Calculated properties

According to r2SCAN meta-GGA, Fe1 Se1 (P4/nmm, no. 129) has a holes' distance to the next band at their edge of 1.01 eV.